Calculated properties

r2SCAN with HSE06 band edges predicts that a vacancy on the Li sublattice (V_Li) in Li2HfO3 (space group C2/c) (on the 4e position, fractional coordinates 0, 0.92, 0.25) (remark: further charges may be stable) has an acceptor ionization energy (0/-1) of 1.14 eV and an E_CBM - E(0/-1) of 4.87 eV.